Computed values

tetragonal In2MoO6(1 0 1) in #136, terminated by InO over O
functional: DFT (r2SCAN)
surface relaxation Δz of the outer In atoms (relative to the slab center, outward positive): -0.93 Å
surface relaxation Δz of the outer O atoms (relative to the slab center, outward positive): 0.07 Å

monoclinic BaCaGeS4(0 1 0) in #11, terminated by half a layer of S over BaCaGeS2 and 2 S
functional: r2SCAN+rVV10
surface relaxation Δz of the outer S atoms (relative to the slab center, outward positive): -0.17 Å

monoclinic BaLaAlTe4(0 0 1) in #11, terminated by Ba over Te
functional: r2SCAN+rVV10
surface relaxation Δz of the outer Ba atoms (relative to the slab center, outward positive): -0.35 Å

tetragonal MnCo4Ge6(0 0 1) in #121, terminated by 2 Ge over 2 Co
functional: DFT (r2SCAN)
surface relaxation Δz of the outer Ge atoms (relative to the slab center, outward positive): 0.14 Å